{"formula": "Li2Cu5S5", "sg": "R3m", "xc": "r2SCAN meta-GGA", "B0 [GPa]": 64}
{"formula": "HgAl2O4", "sg": "Fd-3m", "xc": "r2SCAN meta-GGA", "B0 [GPa]": 190}
{"formula": "Ru2B3", "sg": "P63/mmc", "xc": "r2SCAN meta-GGA", "B0 [GPa]": 306}
{"formula": "Ba2Mg3F10", "sg": "C2/m", "xc": "r2SCAN meta-GGA", "B0 [GPa]": 77}
{"formula": "trimagnesium dinitride", "sg": "C2/m", "xc": "r2SCAN meta-GGA", "B0 [GPa]": 107}
{"formula": "Cs7LiPb8", "sg": "Pa-3", "xc": "r2SCAN+rVV10", "B0 [GPa]": 12}
{"formula": "tin sesquiselenide", "sg": "R-3", "xc": "r2SCAN meta-GGA", "B0 [GPa]": 31}
{"formula": "Ge2ON2", "sg": "P63/m", "xc": "r2SCAN meta-GGA", "B0 [GPa]": 95}